DFT results

HSE06 predicts that a neutral N-site vacancy (next to 3 Al and 1 Ga) in GaAl2N2As (P1) (24-site supercell, all Δμ = 0 relative to the elemental phases) (remark: doubtful: it includes the strain energy of another functional's geometry) has an E_f of 3.89 eV.

r²SCAN gives Li2CdSiSe4 (I-42m) a Hill-averaged shear modulus GH of 16.88 GPa, a modulus of elasticity (Hill average) of 44.21 GPa, a stiffness matrix element C11 of 59.06 GPa, a stiffness matrix element C12 of 37.83 GPa, a stiffness matrix element C13 of 28.86 GPa and a stiffness matrix element C33 of 45.99 GPa.

r2SCAN+D3(BJ) predicts that a neutral Sn interstitial in CsKZnSn (P21/m) (32-atom cell, from the pure elements) has an E_f of 1.08 eV.

HSE06 gives a (110) slab of ordered CaS0.8Se0.2 (C2/m) (slab thickness = 7.6 Å) a surface energy γ of 1.06 J m⁻².